First-principles data

1. SiH2Cl adsorbed on the Co/Si-terminated (100) surface of CoSi at an acetylacetonate precoverage of 2.6 nm⁻², 1.56 nm² cell, acac: acetylacetonate: optB88-vdW//rev-vdW-DF2 (remark: the same calculation in rev-vdW-DF2 missed its lab check on clean surfaces) formation energy w.r.t. SiH4(g) + HCl(g) + H2(g) -1.57 eV